{"formula": "L21 ScNi2Ga", "case": "Hf_{Sc}, on 1 of 8 sublattice sites", "xc": "r2SCAN", "unit-cell edge length a [Å]": 5.992, "mean distance between the dopant and its 8 nearest neighbours [Å]": 2.584, "relative change in mean atomic volume [%]": 0.264}
{"formula": "Sn3Te2S4", "case": "isolated sheet", "xc": "r2SCAN", "electron affinity [eV]": 5.15}
{"formula": "HfTiNi2Si2", "sg": "R3m", "case": "(11-20) surface, 7.9 Å film", "xc": "GAM", "surface energy σ [J m⁻²]": 2.31}
{"formula": "CsKS (cesium potassium sulfide)", "sg": "P4/nmm", "xc": "PBEsol", "enthalpy of formation [eV atom⁻¹]": -1.08}
{"formula": "CdHg4Se3Te2", "sg": "Cm", "case": "V_{Hg}⁰ (site 1 of 4), 30-atom simulation cell", "xc": "r2SCAN", "average outward displacement of the defect's nearest neighbors [Å]": -0.223, "displacement d_max of the most displaced host atom [Å]": 0.329}
{"formula": "RbH4VO2F4", "sg": "C2/c", "case": "neutral H interstitial, 24-atom cell", "xc": "sX-LDA", "remark": "doubtful", "computed maximum gap around the Fermi energy [eV]": 3.894}
{"formula": "GaAl3As4 (gallium aluminum arsenide)", "sg": "P3m1", "case": "Ga_{As}⁰ (site 4 of 4), 32-atom simulation cell", "xc": "PBEsol", "remark": "doubtful", "net spin magnetisation per cell [Bohr magnetons]": 0.083}
{"formula": "GeSeTe", "sg": "P21/m", "case": "isolated sheet, 1L nanosheet", "xc": "r2SCAN", "remark": "doubtful: it includes the strain energy of another functional's geometry", "enthalpy of formation [eV atom⁻¹]": -0.03}